DFT results

| compound | space group | method | result |
|---|---|---|---|
| Ta$_{2}$Sc$_{6}$C$_{7}$ | P4$_{3}$32, cubic | DFT (r2SCAN) | magnetic moment per atom 0.00 μB per atom |
| Ba3Ga3PaGe2O14 | P321 | DFT (r2SCAN) | average volume per atom 15.5 Å³ per atom |